DFT results

Task: estimate the HSE06 on r2SCAN geometries result for a Ga atom (bonded to 4 O; 3.78 Å from the defect) at interstitial H (charge +1; as a hydroxyl; nearest metals Ga at 2.4 Å, Zn at 2.6 Å, Ga at 2.7 Å, Ga at 2.9 Å and Zn at 3.0 Å) in amorphous oxide with a metal composition of In:Ga:Zn = 1:3:2 (remark: such values missed their lab check; a learned potential made the glass).
Answer: ⁷¹Ga quadrupolar coupling constant C_Q 16.2 MHz

Q: What does r²SCAN give for a Ga atom (bonded to 4 O; 2.85 Å from the defect) at an O vacancy holding one H (charge +1; as H on metal; the missing O was bonded to 2 Ga and 1 Zn; nearest metals Ga at 1.8 Å, Zn at 2.1 Å, Ga at 2.8 Å, Zn at 2.9 Å and Ga at 3.2 Å) in amorphous Ga-Zn-O with Ga:Zn = 1:1 (remark: such values missed their lab check; a learned potential made the glass; the sign means little, as η is near 1)?
A: The ⁷¹Ga quadrupolar coupling constant C_Q is -25.3 MHz and the EFG asymmetry parameter η is 0.98.

Task: estimate the LAK on r2SCAN geometries result for a Ga atom (bonded to 5 O at 1.88 to 2.22 Å) in amorphous oxide with a metal composition of In:Ga:Zn = 4:1:1 (undefected host, quenched structure no. 5) (remark: such values missed their lab check; a learned potential made the glass).
Answer: ⁷¹Ga quadrupolar coupling constant C_Q -11.2 MHz

Task: estimate the HSE06 on r2SCAN geometries result for a Ga atom (bonded to 4 O; 2.75 Å from the defect) at an O vacancy with one H 5.5 Å away (charge +1; as H on metal; the missing O was bonded to 1 In and 2 Ga; the metals nearest to the vacant site are Ga at 1.8 Å, Ga at 2.1 Å, In at 2.3 Å, Ga at 2.8 Å and Ga at 3.3 Å) in amorphous oxide with a metal composition of In:Ga:Zn = 2:3:1 (remark: such values missed their lab check; a learned potential made the glass; the sign means little, as η is near 1).
Answer: ⁷¹Ga quadrupolar coupling constant C_Q -17.5 MHz

Task: estimate the r²SCAN result for a Ga atom (bonded to 4 O; 3.00 Å from the defect) at an O vacancy (charge 0; the missing O was bonded to 2 Ga and 1 Zn; nearest metals Ga at 1.5 Å, Ga at 1.6 Å, Zn at 2.7 Å, Ga at 3.0 Å and Ga at 3.5 Å) in amorphous In-Ga-Zn oxide (In:Ga:Zn = 1:4:1) (remark: such values missed their lab check; a learned potential made the glass).
Answer: ⁷¹Ga quadrupolar coupling constant C_Q -12.6 MHz and EFG asymmetry parameter η 0.43

Task: estimate the r²SCAN result for a Ga atom (bonded to 4 O; 3.50 Å from the defect) at an O vacancy holding one H (charge -1; as H on metal; the missing O was bonded to 1 In, 1 Ga and 1 Zn; nearest metals In at 1.6 Å, Zn at 1.9 Å, Ga at 2.1 Å, Ga at 3.1 Å and Ga at 3.3 Å) in amorphous oxide with a metal composition of In:Ga:Zn = 1:2:1 (remark: such values missed their lab check; a learned potential made the glass; it may ionize in a larger cell; metals trap two of the electrons, and in HSE06 such forms are almost never as stable as charge +1; includes a lasting rearrangement of the glass; the sign means little, as η is near 1).
Answer: ⁷¹Ga quadrupolar coupling constant C_Q 13.5 MHz and EFG asymmetry parameter η 0.91

Q: What does r²SCAN give for a Ga atom (bonded to 4 O; 3.96 Å from the defect) at an O vacancy with two H 3.4 and 5.8 Å away (charge +2; as one H on metal and a hydroxyl; the missing O was bonded to 2 Ga and 1 Zn; the metals nearest to the vacant site are Ga at 1.7 Å, Ga at 2.0 Å, Zn at 2.2 Å, Ga at 3.3 Å and Zn at 3.4 Å) in amorphous Ga-Zn-O with Ga:Zn = 2:1 (remark: such values missed their lab check; a learned potential made the glass; includes a lasting rearrangement of the glass)?
A: The ⁷¹Ga quadrupolar coupling constant C_Q is -21.0 MHz and the EFG asymmetry parameter η is 0.85.

Task: estimate the r²SCAN result for a Ga atom (bonded to 5 O; 3.99 Å from the defect) at interstitial H (charge -1; as a hydroxyl; nearest metals Ga at 2.4 Å, Ga at 2.5 Å, Ga at 2.9 Å, Ga at 3.0 Å and Ga at 3.2 Å) in amorphous Ga-Zn-O with Ga:Zn = 5:1 (remark: such values missed their lab check; a learned potential made the glass; metals trap two of the electrons; includes a lasting rearrangement of the glass).
Answer: ⁷¹Ga quadrupolar coupling constant C_Q -16.9 MHz and EFG asymmetry parameter η 0.37

Q: What does HSE06 on r2SCAN geometries give for a Ga atom (bonded to 4 O; 2.66 Å from the defect) at interstitial H (charge -1; as H on metal; nearest metals In at 1.8 Å, In at 2.1 Å, Ga at 2.7 Å, In at 3.2 Å and Ga at 3.4 Å) in amorphous In-Ga-O with In:Ga = 1:1 (remark: such values missed their lab check; a learned potential made the glass; usually not the lowest form at this charge; includes a lasting rearrangement of the glass)?
A: The ⁷¹Ga quadrupolar coupling constant C_Q is -10.4 MHz.

Task: estimate the LAK on r2SCAN geometries result for a Ga atom (bonded to 4 O; 3.34 Å from the defect) at an O vacancy (charge +2; the missing O was bonded to 1 Ga and 2 Zn; nearest metals Zn at 2.1 Å, Zn at 2.1 Å, Ga at 2.5 Å, Zn at 2.9 Å and Zn at 3.3 Å) in amorphous Ga-Zn-O with Ga:Zn = 1:2 (remark: such values missed their lab check; a learned potential made the glass; includes a lasting rearrangement of the glass).
Answer: ⁷¹Ga quadrupolar coupling constant C_Q 8.1 MHz

Q: What does LAK on r2SCAN geometries give for a Ga atom (bonded to 5 O; 2.48 Å from the defect) at interstitial H (charge +1; as a hydroxyl; nearest metals Ga at 2.5 Å, Ga at 2.6 Å, In at 2.8 Å, Ga at 2.8 Å and Ga at 2.8 Å) in amorphous In-Ga-O with In:Ga = 1:5 (remark: such values missed their lab check; a learned potential made the glass; includes a lasting rearrangement of the glass)?
A: The ⁷¹Ga quadrupolar coupling constant C_Q is -15.0 MHz.

Task: estimate the HSE06 on r2SCAN geometries result for a Ga atom (bonded to 4 O; 3.77 Å from the defect) at an O vacancy (charge +2; the missing O was bonded to 1 In, 1 Ga and 2 Zn; nearest metals Zn at 1.9 Å, Ga at 2.0 Å, Zn at 2.4 Å, In at 2.5 Å and Ga at 3.2 Å) in InGaZnO₄ in the amorphous phase (remark: such values missed their lab check; a learned potential made the glass).
Answer: ⁷¹Ga quadrupolar coupling constant C_Q -11.9 MHz